First-principles data

monoclinic Cd5Hg7S10Se2 (space group Pm, No. 6) by PET-OMAD-S (machine-learned potential) -> shear modulus (Hill average) 14.83 GPa, Young's modulus (Hill average) 40.99 GPa, highest zone-centre vibration of the computed cell 286.1 cm⁻¹, energy of mixing from Cd6S5Se and Hg6S5Se in the R3m structure 2.303 meV/atom, Poisson's ratio (Hill average) 0.382, longitudinal speed of sound in a polycrystal 3.423 km/s
orthorhombic Ca2H3F (space group Pmc21, No. 26) by SevenNet-l3i5+D3(BJ) (machine-learned potential) -> shear modulus (Hill average) 26.51 GPa, Young's modulus (Hill average) 68.61 GPa, highest zone-centre vibration of the computed cell 1138 cm⁻¹, energy of mixing from CaF2 and CaH2 in the Pnma structure 49.12 meV/atom, Poisson's ratio (Hill average) 0.294, longitudinal speed of sound in a polycrystal 6.204 km/s
monoclinic Nb4Pd3Pt9 (space group Cm, No. 8) by PET-OMat-S (machine-learned potential) -> shear modulus (Hill average) 89.67 GPa, Young's modulus (Hill average) 238.3 GPa, highest zone-centre vibration of the computed cell 200.8 cm⁻¹, energy of mixing from NbPt3 and NbPd3 in the Pmmn structure -13.56 meV/atom, Poisson's ratio (Hill average) 0.329, longitudinal speed of sound in a polycrystal 4.688 km/s
orthorhombic FeCo2Ge2 (space group Pmma, No. 51) by MACE-MPA-0 (machine-learned potential) -> shear modulus (Hill average) 56.74 GPa, Young's modulus (Hill average) 152.8 GPa, Poisson's ratio (Hill average) 0.347
cubic LiFe3C (space group Pm-3m, No. 221) by SevenNet-0 (machine-learned potential) -> shear modulus (Hill average) 71.11 GPa, Young's modulus (Hill average) 183.0 GPa, elastic constant C11 338.4 GPa, elastic constant C12 45.53 GPa, elastic constant C44 41.81 GPa, Poisson's ratio (Hill average) 0.287
orthorhombic Mg3HfZr2Ni3 (space group Amm2, No. 38) by SevenNet-0 (machine-learned potential) (remark: doubtful: it relaxed to a cell whose proportions differ from the given one's by over 8%) -> shear modulus (Hill average) 15.24 GPa, Young's modulus (Hill average) 43.48 GPa, highest zone-centre vibration of the computed cell 280.7 cm⁻¹, energy of mixing from MgZrNi and MgHfNi in the P-62m structure -1.724 meV/atom, Poisson's ratio (Hill average) 0.426, longitudinal speed of sound in a polycrystal 4.287 km/s
trigonal S (space group P3221, No. 154) by rVV10 (remark: doubtful: it relaxed to a cell whose proportions differ from the given one's by over 8%) -> shear modulus (Hill average) 9.95 GPa, Young's modulus (Hill average) 25.57 GPa, Poisson's ratio (Hill average) 0.285, longitudinal speed of sound in a polycrystal 3.878 km/s, transverse speed of sound in a polycrystal 2.127 km/s, elastic Debye temperature 244.0 K; vs observed: S (Fddd): Young's modulus = 19.4 GPa; S (amorphous, glassy): Poisson's ratio = 0.379 (273 K); S (orthorhombic, Fddd): shear modulus = 5.3 GPa (single crystal, 298 K, isotropic average); S (α, orthorhombic, Fddd): Debye temperature = 527 K (298 K)
orthorhombic Rb2PdF3Br (space group Amm2, No. 38) by SevenNet-0 (machine-learned potential) -> shear modulus (Hill average) 8.18 GPa, Young's modulus (Hill average) 21.11 GPa, Poisson's ratio (Hill average) 0.291, longitudinal speed of sound in a polycrystal 2.630 km/s, transverse speed of sound in a polycrystal 1.427 km/s, elastic Debye temperature 163.3 K
monoclinic La4N2O3 (space group C2/m, No. 12) by SevenNet-0+D3(BJ) (machine-learned potential) -> shear modulus (Hill average) 28.81 GPa, Young's modulus (Hill average) 77.29 GPa, Poisson's ratio (Hill average) 0.341, longitudinal speed of sound in a polycrystal 4.420 km/s, transverse speed of sound in a polycrystal 2.170 km/s, elastic Debye temperature 271.7 K
rhombohedral CuGePS (space group R3m, No. 160) by SevenNet-l3i5 (machine-learned potential) -> shear modulus (Hill average) 28.48 GPa, Young's modulus (Hill average) 75.56 GPa, elastic constant C11 109.2 GPa, elastic constant C12 50.34 GPa, elastic constant C13 49.26 GPa, elastic constant C33 141.4 GPa
monoclinic Tl2HfCl4IBr (space group Cm, No. 8) by PET-OMat-S (machine-learned potential) (remark: doubtful: it relaxed to a cell whose proportions differ from the given one's by over 8%) -> shear modulus (Hill average) 1.75 GPa, Young's modulus (Hill average) 4.69 GPa, highest zone-centre vibration of the computed cell 298.6 cm⁻¹, energy of mixing from Tl2HfCl4Br2 and Tl2HfCl4I2 in the C2/m structure 0.444 meV/atom, Poisson's ratio (Hill average) 0.344, longitudinal speed of sound in a polycrystal 1.222 km/s
rhombohedral CoNi5Al9 (space group R3, No. 146) by MEAM (force field) -> shear modulus (Hill average) 56.32 GPa, Young's modulus (Hill average) 145.7 GPa, highest zone-centre vibration of the computed cell 446.2 cm⁻¹, energy of mixing from Co2Al3 and Ni2Al3 in the P-3m1 structure 14.38 meV/atom, Poisson's ratio (Hill average) 0.294, longitudinal speed of sound in a polycrystal 6.393 km/s
cubic ScTiCo2 (space group Fm-3m, No. 225) by MACE-MPA-0 (machine-learned potential) -> shear modulus (Hill average) 51.09 GPa, Young's modulus (Hill average) 137.6 GPa, elastic constant C11 231.2 GPa, elastic constant C12 108.7 GPa, elastic constant C44 45.24 GPa, Poisson's ratio (Hill average) 0.347
monoclinic MnCu2Zn6 (space group C2/m, No. 12) by PET-OMat-S (machine-learned potential) (remark: not the ground state) -> shear modulus (Hill average) 26.31 GPa, Young's modulus (Hill average) 71.99 GPa, Poisson's ratio (Hill average) 0.368, longitudinal speed of sound in a polycrystal 4.056 km/s, transverse speed of sound in a polycrystal 1.853 km/s, elastic Debye temperature 259.0 K
rhombohedral La2YScO6 (space group R3, No. 146) by MACE-MPA-0 (machine-learned potential) -> shear modulus (Hill average) 46.89 GPa, Young's modulus (Hill average) 124.3 GPa, highest zone-centre vibration of the computed cell 544.7 cm⁻¹, energy of mixing from LaYO3 and LaScO3 in the R-3 structure 6.228 meV/atom, Poisson's ratio (Hill average) 0.325, longitudinal speed of sound in a polycrystal 5.761 km/s
Hf4Bi7Sb (space group I-42m) by PET-MAD-S 1.6 (machine-learned potential) -> shear modulus (Hill average) 28.58 GPa, Young's modulus (Hill average) 76.92 GPa, highest zone-centre vibration of the computed cell 166.3 cm⁻¹, energy of mixing from HfSb2 and HfBi2 in the P4/nmm structure -1.857 meV/atom, Poisson's ratio (Hill average) 0.345, longitudinal speed of sound in a polycrystal 3.183 km/s
orthorhombic Sr3Pd6Sn3AsP2 (space group Fmm2, No. 42) by PET-MAD-S 1.6 (machine-learned potential) -> shear modulus (Hill average) 27.08 GPa, Young's modulus (Hill average) 72.58 GPa, highest zone-centre vibration of the computed cell 261.5 cm⁻¹, energy of mixing from SrPd2SnP and SrPd2SnAs in the I4mm structure -3.425 meV/atom, Poisson's ratio (Hill average) 0.340, longitudinal speed of sound in a polycrystal 3.913 km/s
Cd4HgS2Te3 (space group Cm) by Stillinger-Weber (force field) -> shear modulus (Hill average) 22.94 GPa, Young's modulus (Hill average) 59.41 GPa, highest zone-centre vibration of the computed cell 352.1 cm⁻¹, Poisson's ratio (Hill average) 0.295, longitudinal speed of sound in a polycrystal 3.606 km/s, transverse speed of sound in a polycrystal 1.944 km/s
tetragonal Mn2Al (space group I4/mmm, No. 139) by PET-OMat-S (machine-learned potential) -> shear modulus (Hill average) 130.2 GPa, Young's modulus (Hill average) 322.1 GPa, elastic constant C11 369.6 GPa, elastic constant C12 129.8 GPa, elastic constant C13 147.3 GPa, elastic constant C33 263.9 GPa
monoclinic Ba2Y2O5 (space group C2/m, No. 12) by MACE-MPA-0 (machine-learned potential) -> shear modulus (Hill average) 38.89 GPa, Young's modulus (Hill average) 102.9 GPa, Poisson's ratio (Hill average) 0.323, longitudinal speed of sound in a polycrystal 5.209 km/s, transverse speed of sound in a polycrystal 2.667 km/s, elastic Debye temperature 339.6 K
NaLa2TlSe3S (space group Pm) by PET-OMat-S (machine-learned potential) -> shear modulus (Hill average) 18.21 GPa, Young's modulus (Hill average) 46.24 GPa, highest zone-centre vibration of the computed cell 205.4 cm⁻¹, energy of mixing from NaLa2TlSe4 and NaLa2TlS4 in the P2/m structure -1.547 meV/atom, Poisson's ratio (Hill average) 0.269, longitudinal speed of sound in a polycrystal 3.308 km/s
tetragonal Rh2AgGa2 (space group P4/mbm, No. 127) by PET-MAD-S 1.6 (machine-learned potential) -> shear modulus (Hill average) 54.66 GPa, Young's modulus (Hill average) 146.9 GPa, elastic constant C11 207.4 GPa, elastic constant C12 131.6 GPa, elastic constant C13 114.2 GPa, elastic constant C33 285.4 GPa
orthorhombic CrSeBr (space group Pmmn, No. 59) by rVV10 -> shear modulus (Hill average) 21.92 GPa, Young's modulus (Hill average) 53.41 GPa, largest spin moment on one atom 2.962 μB, magnetocrystalline anisotropy (positive for an easy axis) -0.028 meV/atom, magnetocrystalline anisotropy per volume (positive for an easy axis) -0.185 MJ/m³, orbital moment of the most magnetic element 0.001 μB
orthorhombic Y2CoNi3Si2Ge2 (space group I212121, No. 24) by PET-OMat-S (machine-learned potential) -> shear modulus (Hill average) 55.24 GPa, Young's modulus (Hill average) 145.0 GPa, highest zone-centre vibration of the computed cell 364.2 cm⁻¹, energy of mixing from Y2CoNi3Ge4 and Y2CoNi3Si4 in the P-4m2 structure 7.178 meV/atom, Poisson's ratio (Hill average) 0.313, longitudinal speed of sound in a polycrystal 5.527 km/s